DFT results

1. amorphous Al2O3 with 7.2×10¹⁴ F atoms/cm², reaction AlH3* → Al vacancy + AlH3(g) at a top Al atom (originally bonded to 2 O and 2 F), in-plane supercell area: 1.11 nm2: ωB97M-V//r²SCAN+rVV10 (remark: not checked against measurements; a state may be metastable; one patch of a glass that a learned potential made; the surface is metastable, as it has a lower form) energy change on desorption of the etch product 1.85 eV
2. amorphous SiO2 with 4.1 OH per nm², C atom (in a molecule with no bond to the surface; bonded to 2 H, O and C; C-O 1.43 Å, C-C 1.51 Å; one of 2 alike) of intact adsorbed (3-aminopropyl)triethoxysilane, coverage 0.69 per nm²: HSE06 ΔSCF on r²SCAN+rVV10 geometries (remark: its lab check passed, but had no case like this; one small patch, and a learned potential made the glass; the surface is metastable, as it has a lower form) C 1s core-electron binding energy (CEBE) from the adsorbate-free substrate's vacuum level on a scale anchored to one measured line 292.54 eV
3. amorphous InGaZnO4, In atom (bonded to 6 O at 2.07 to 2.41 Å), quenched, defect-free, sample ID 1: r²SCAN with semicore states (remark: such values missed their lab check, which had only other elements; a learned potential made the glass) ¹¹⁵In C_Q 292 MHz
4. amorphous GaZnO_x (Ga/Zn = 5/1), Zn atom (neighbours O at 1.97, 1.97, 2.01 and 2.13 Å; H at 1.83 Å; nearest metal Ga at 2.85 Å; 1.83 Å from the defect) at interstitial H (charge 0; as H on metal; nearest metals Zn at 1.8 Å, Zn at 2.3 Å, Ga at 2.5 Å, Ga at 2.9 Å and Ga at 3.1 Å): LAK on r²SCAN geometries (remark: a learned potential made the glass; this form is never the stable one in HSE06) s-channel spin population in the atom's projector augmented-wave sphere -0.008 electrons, p spin population ρp inside the atom's PAW sphere 0.002 electrons, d contribution to the atomic spin moment inside the PAW sphere 0.055 electrons
5. Mg2Ir5GeB2 (P4/mbm), r2SCAN-optimized geometry: r²SCAN with spin–orbit coupling + Boltzmann transport with a constant mean free path (remark: the same calculation in r2SCAN missed its lab check; a component's sign depends on the scattering that is assumed; so anisotropic that a polycrystal's value can lie far from the mean) low-field ordinary Hall constant at 295 K for a field applied along the a direction (positive if hole-like) 3.94 ×10⁻¹⁰ m³/C, normal Hall coefficient at 295 K in a weak magnetic field parallel to c (negative for n-type conduction) -2.08 ×10⁻¹⁰ m³/C, ordinary ⟨RH⟩ (295 K, B → 0, orientation average) 1.93 ×10⁻¹⁰ m³/C
6. (111)-oriented CoSi2 with a bare surface ending in the atomic planes Si, Co, Si, surface Si atom (bonded to 4 Co and 2 Si, and to Ta of the adsorbate; 1.5 Å below the adsorbate-free surface's top heavy atom) beside reacted TaCl5 (split into Cl3Ta (on Co and Si), Cl (on Si) and Cl (on Co and Si)), adsorbate coverage of 0.91 per nm²: r²SCAN+rVV10 (remark: other products may be lower) minimum Si–Co bond length 2.22 Å, largest bond length d(Si–Co) 2.36 Å, d(Si–Si) 2.55 Å, Si–Ta bond length to the adsorbate 2.65 Å
7. gas-phase reaction BH2(NiPr2) → BH + HNiPr2: PBE0-D3(BJ) transition-state imaginary wavenumber (magnitude) 1369 cm^-1, breaking B-H bond length in the transition state 1.470 Å, breaking B-N bond length in the transition state 1.496 Å, d(N-H) of the forming bond in the transition state 1.177 Å
8. CH2C(O)CHC(CH2)O* + O* → CH2C(O)CHC(CH)O* + OH* step on the (10-11) surface of Ru: rev-vdW-DF2 (remark: this method missed its lab check) activation barrier with respect to the separately adsorbed reactants 1.78 eV
9. vacuum-separated Hf0.5Zr0.5O2 (100) slab containing 4 cation planes and constructed from the non-centrosymmetric orthorhombic structure (space group Pca2_1), alternating hafnium and zirconium planes, polar c axis, lattice relaxed in the film plane, areas taken as cut, both faces bare and named by the polarization as cut: r²SCAN+rVV10 (remark: not checked against measurements; the film left that phase as it relaxed, and what it became depends on the search) avg. O bond length (O CN = 2, positive polar face) 1.97 Å, average Bader charge of 2-fold coordinated O on the positive polar surface -1.24 e, avg. O bond length (O CN = 4, positive polar face) 2.21 Å, average Bader charge of 4-fold coordinated O on the positive polar surface -1.37 e
10. a Si dangling bond (backed by three O) near the interface of SiO2 on Si(001) under 1.5% biaxial compression, 3.3 Å into the amorphous SiO2 from interface 2: hybrid DFT (HSE06) (remark: one site in one model; one charge is only metastable; this method missed its lab check; includes rebonding) configuration-coordinate difference ΔQ between the 0 and -1 charge states 9.7 amu^½ Å
11. clean TiSi2(001) with the C54 structure, tetrakis(dimethylamido)hafnium adsorbed on a full inhibitor layer of butanethiol (bound by BuSH → C4H9S* + H*; 5.1 per nm²), 1.57 nm² periodic slab model: optB88-vdW//r²SCAN+rVV10 (remark: not checked against measurements; the slab has a lower form) adsorption energy of the intact molecule, negative when bound -0.78 eV
12. Si(100)-(2×1):F with one F on each dimer atom, etch step (*Si)2(*SiF)Si• + CCl4(g) → (*Si)2(*SiF)SiCl + CCl3(g) (the dangling bond taking Cl from CCl4), in-plane supercell area: 1.18 nm2: HSE06-D3(BJ)//r²SCAN+rVV10 with a CCSD(T) cluster correction (remark: not checked against measurements) adsorption energy before reaction (negative if bound) -0.41 eV, reaction energy from the separated reactants to the separated products -1.21 eV, E(adsorbed products) − E(separated reactants) -1.45 eV, energy change on desorption of the gaseous product 0.24 eV
13. Al3Sc (Pm-3m), He bound to the Sc vacancy, He adjacent to 12 Al: DFT (r2SCAN) ħω_min of the three He normal modes (frozen host) 48 meV, energy quantum of the second-highest of the three localised helium vibrations with the host held fixed 48 meV, highest of the three localised-mode energies of helium (frozen host) 48 meV
14. interstitial H in amorphous In-Sn-Zn oxide (In:Sn:Zn = 3:1:2), charge -1, with H bonded to Zn at 1.66 Å, Zn at 1.75 Å, and 2.71 Å from the nearest O: DFT (r2SCAN) (remark: a learned potential made the glass; this method's wavenumbers just missed their lab check) ω_max of H (harmonic) 1394 cm^-1, Bader atomic charge of H -0.42 e
15. amorphous In-Ga-Zn oxide (In:Ga:Zn = 10:1:1), In atom (bonded to 5 O at 2.07 to 2.28 Å) (the lower in coupling of 2 such), defect-free, quenched sample 1: DFT (r2SCAN) (remark: such values missed their lab check, which had only other elements; a learned potential made the glass) ¹¹⁵In C_Q 138 MHz, quadrupolar asymmetry 0.49
16. aqueous half-reaction [SnF2(OH)2(H2O)2] + 2 H⁺ + 2 e⁻ ⇌ [SnF2(H2O)] + 3 H2O: ωB97M-V/C-PCM//B3LYP-D4 with no outer waters (remark: the same calculation in ωB97M-V/SMD missed its lab check) standard reduction potential E° versus the standard hydrogen electrode 0.36 V